Calculated properties

Crystal  System  Method  Remark  Result
O vacancy with 2 N in place of 2 O beside it near the interface of orthorhombic Hf0.5Zr0.5O2(100) on amorphous Al2O3  0.7 Å from interface 1 on the amorphous Al2O3 side  TASK  one site in one model; a metastable level in HSE06; the same calculation in HSE06 missed its lab check  transition level above valence band of orthorhombic Hf0.5Zr0.5O2 (+2/+1) 1.88 eV; transition level above valence band of orthorhombic Hf0.5Zr0.5O2 (+1/0) 1.69 eV
amorphous oxide with a metal composition of In:Ga:Zn = 1:4:1  O atom (bonded to 1 In, 1 Ga and 2 Zn; 2.84 Å from the defect) at an O vacancy holding two H (charge 0; as two H on metals; the missing O was bonded to 1 In, 1 Ga and 1 Zn; nearest metals Zn at 2.1 Å, Ga at 2.2 Å, In at 2.6 Å, Ga at 2.8 Å and Zn at 3.1 Å)  r2SCAN meta-GGA  such values missed their lab check; a learned potential made the glass  quadrupole coupling C_Q of ¹⁷O 1.89 MHz; field-gradient asymmetry η 0.81